Calculated properties

tantalum (Im3̄m, #229), Pd interstitial migration by r2SCAN → Bader charge on Pd in the most stable configuration -1.48 e, m_Pd, lowest-energy state 0 μ_B, relaxation volume in the lowest-energy state 23.8 Å^3, shortest Pd-Ta distance in the lowest-energy state 2.33 Å
bare rutile SnO2(110), ligand transfer O* + COF2 → O-COF* + F*, which hands F to a top Sn atom (originally bonded to 5 O), 1.29 nm² cell by HSE06-D3(BJ)//r2SCAN+rVV10 (remark: not checked against measurements; a barrierless path may exist; a higher saddle may lie on the way; sensitive to the slab's thickness; the saddle covers only a later part of the step) → Ea from the adsorbed state 0.96 eV, transition-state energy relative to the separated reactants -0.67 eV
solid Zn2(C9H18NO)2(Et)2 (C9H18NO has SMILES CC1(C)CCCC(C)(C)N1[O-]), molecular crystal, s.g. P1̄, 1 formula unit per primitive cell, crystallographic disorder resolved into an ordered model by r2SCAN-D4//rev-vdW-DF2 (remark: the same calculation in rev-vdW-DF2 missed its lab check on differences between like compounds; melting and decomposition are ignored; this method overstates metal-organics' vapor pressures, on average over tenfold) → log₁₀(P_sat/Pa) at 25 °C -2.8, log₁₀(P_sat/Pa) at 125 °C 2.6, log₁₀(P_sat/Pa) at 175 °C 4.3, log₁₀(P_sat/Pa) at 225 °C 5.7, sublimation point at 1 Torr 387 K
amorphous GaZnO_x (Ga/Zn = 1/2), O atom (bonded to 1 Ga and 3 Zn; 3.94 Å from the defect) at an O vacancy holding one H (charge +1; as H on metal; the missing O was bonded to 1 Ga and 3 Zn; nearest metals Ga at 1.8 Å, Zn at 2.3 Å, Zn at 2.4 Å, Zn at 2.5 Å and Zn at 3.6 Å) by HSE06 on r2SCAN geometries (remark: such values missed their lab check; a learned potential made the glass) → C_Q(¹⁷O) -2.77 MHz